Calculated properties

* tetragonal ordered Sr0.8Ca0.2Te (space group I4/mmm, no. 139): r2SCAN+SOC E_form -2.0 eV atom⁻¹
* PtNi3Al4 (space group Cmmm): LAK V/N 13 Å³/atom
* C (space group Fd-3m), +3.38% shear strain between [001] and [110]: GFN1-xTB (tight binding) lowest optical phonon frequency at Γ (imaginary shown as negative) 1286 cm⁻¹
* tetragonal BaCu2InS4 (space group I-42m, no. 121): DFT (PBEsol) bulk modulus 62 GPa